DFT results

At the vdW-DF3-opt2 level, Cu3 La6 Ni1 [Amm2, #38] (+1% uniaxial deformation along [010]) shows a calculated band gap of 0.00 eV.

According to GGA-PBEsol, Ru1 V1 [P4/nmm, #129] has a resistivity from phonons at 300 K (in the basal plane) of 24.97 μΩ cm, a resistivity from phonons at 300 K (along c) of 45.03 μΩ cm, an electron-phonon coupling constant λ of 0.919 and an electrons' mean free path at 300 K of 3.522 nm.

At the GGA-PBEsol level, Mo1 Se6 W1 [C2/m, #12] shows a transverse speed of sound in a polycrystal of 2.954 km/s and an elastic Debye temperature of 350.1 K.

According to AM05, Hg1 Mg1 Se4 Zn2 [I-42m, #121] has a mean electron effective mass of 0.10 m_e.